At the DFT-PBEsol level, Sn2Si5C6Ge (space group R3m) (at 2.5 GPa) shows an average DOS within approximately ±0.4 eV of the Fermi level of 0.107 states/eV per atom.

According to r2SCAN+D3(BJ), ordered TaTe1.75S0.25 (space group No. 6) (ε_biax = +4.5% in the (001) plane) has an average DOS within approximately ±0.4 eV of the Fermi level of 0.538 states/eV per atom, a strain energy E_s of 43.49 meV per atom and a mean in-plane stress σ_∥ (positive = tensile) of 5.680 GPa.

At the DFT-r2SCAN level, Ti10Zn8GaGe (space group No. 139) shows an average DOS within approximately ±0.4 eV of the Fermi level of 0.897 states/eV per atom.

At the DFT-r2SCAN level, Sr3Zn6Sn3PbGe2 (space group Fmm2) shows an average DOS within approximately ±0.4 eV of the Fermi level of 0.250 states/eV per atom.

At the BEEF-vdW level, MgV2O4 (space group No. 63) (spin-unpolarized) shows an average DOS within approximately ±0.4 eV of the Fermi level of 0.655 states/eV per atom.

According to DFT-r2SCAN, Y7LuC3N (space group No. 160) (P = 3 GPa) has an average DOS within approximately ±0.4 eV of the Fermi level of 0.663 states/eV per atom.

According to DFT-PBEsol, Ti10Si6C (space group No. 162) has an average DOS within approximately ±0.4 eV of the Fermi level of 0.694 states/eV per atom.

According to DFT-r2SCAN, ordered Ba0.5Sr0.5Co2P4 (space group No. 123) has an average DOS within approximately ±0.4 eV of the Fermi level of 0.554 states/eV per atom.

According to PBEsol+SOC, VW3Se7Te (space group No. 156) has an average DOS within approximately ±0.4 eV of the Fermi level of 0.224 states/eV per atom, a maximum local spin moment of 0.754 μ_B and a maximum magnitude of the site-projected orbital moment of 0.012 μ_B.

At the DFT-PBEsol level, ZrScTi2Ni8Ga4 (space group No. 139) shows an average DOS within approximately ±0.4 eV of the Fermi level of 0.692 states/eV per atom.

According to rSCAN, pyrite-type silicon diphosphide (space group No. 205) has an average DOS within approximately ±0.4 eV of the Fermi level of 0.103 states/eV per atom.

At the r2SCAN+rVV10 level, NbWSe5 (space group P21/m) (+0.8% biaxial strain in the (100) plane) shows an average DOS within approximately ±0.4 eV of the Fermi level of 0.181 states/eV per atom, a strain energy E_s of 1.189 meV per atom and a mean in-plane stress σ_∥ (positive = tensile) of 1.157 GPa.